Computed values

| Compound | Space group | System | Theory | Remark | Result |
|---|---|---|---|---|---|
| α-quartz SiO2(10-10) (vicinal silanol density 7.6 nm⁻²) | - | B atom (bonded to 3 Cl, and to O of the surface) of intact adsorbed BCl3, surface coverage 0.76 nm⁻² | HSE06 ΔSCF on r2SCAN+rVV10 geometries | not checked against measurements | core-level B 1s binding-energy shift (relative to B bonded to 3 Cl in gaseous BCl3) -1.06 eV |
| MgO | #225 | substitutional boron impurity at the magnesium site paired with a substitutional boron impurity at the magnesium site, charge +2, atom: B with 3 O at 1.38 to 1.41 Å and 3 Mg at 2.40 to 2.43 Å, part of the defect | PBEsol ΔSCF on r2SCAN geometries | such values missed their lab check, which had only other elements | core-level B 1s binding-energy shift (relative to B on Mg's site at charge +1) 0.02 eV |
| wurtzite BeO | P63mc | B on Be's site next to interstitial H, charge -2, atom: B with 1 H at 1.13 Å, 2 O at 1.58 to 1.59 Å and 2 Be at 1.85 to 1.92 Å, part of the defect | PBEsol ΔSCF on r2SCAN geometries | such values missed their lab check, which had only other elements | core-level B 1s binding-energy shift (relative to B on Be's site at charge +1) -7.22 eV |
| hydroxylated hexagonal La2O3(0001) surface at a coverage of 10.0 OH nm⁻² | - | B atom (in B2H6; bonded to 3 H, and to O of the surface) of reacted B2H6 (rearranged), surface coverage 0.83 nm⁻² | PBEsol ΔSCF on r2SCAN+rVV10 geometries | not checked against measurements; one of several forms of this termination; the surface is metastable, as it has a lower form; other products may be lower; a little less sure, as it converged slowly | core-level B 1s binding-energy shift (relative to B bonded to 4 H and B in gaseous B2H6) -3.15 eV |
| bare m-ZrO2(-111) surface | - | B atom (bonded to 3 F, and to O of the surface) of intact adsorbed BF3, surface coverage 0.75 nm⁻² | r2SCAN ΔSCF on r2SCAN+rVV10 geometries | not checked against measurements | core-level B 1s binding-energy shift (relative to B bonded to 3 F in gaseous BF3) -3.93 eV; initial-state part of the B 1s shift (relative to B bonded to 3 F in gaseous BF3) -1.30 eV; final-state (screening) part of the B 1s shift (relative to B bonded to 3 F in gaseous BF3) -2.63 eV |